First-principles data

Crystal, Symmetry, System, Functional, Result
half-Heusler CdLiP, -, -, r2SCAN+rVV10, crystal density 4.47 g/cm³; energy relative to the most stable decomposition products -84 meV atom⁻¹; cohesive energy of the solid 2.72 eV/atom
monoclinic MoSn5AlCd5Ag12Te12Se12, C2, -, r2SCAN+rVV10, incompressibility 48 GPa
monoclinic Mo2Ta2C3, C2/m, -, DFT-r2SCAN, incompressibility 247 GPa
orthorhombic Bi3GeVMoO12, Fdd2, -, DFT-r2SCAN, incompressibility 93 GPa
tetragonal Al2Ag6V, I4/mmm, -, DFT-r2SCAN, average volume per atom 16.3 Å³ per atom
rhombohedral Ge4TeSe3, R3m, (11-20) face, r2SCAN+rVV10, γ_surf 0.41 J/m²
rhombohedral MoTiC2, R-3m, -, DFT-PBEsol, magnetic moment 0.00 μB per atom
orthorhombic NiScSi, Pnma, (101) face, PET-MAD, MLIP molecular adsorption energy of N2 (MLIP-relaxed structures) -0.71 eV
BaIr2GaAl, P4/nmm, -, r2SCAN+rVV10, average volume per atom 21.4 Å³ per atom
trigonal GeW18S35, P3m1, (11-20) face, r2SCAN+rVV10, γ_surf 2.08 J/m²
monoclinic ThCaBa2H2O4, P2_1/c, -, DFT-r2SCAN, magnetic moment 0.00 μB per atom
monoclinic HfCu2Si2S6, C2, -, DFT-r2SCAN, incompressibility 73 GPa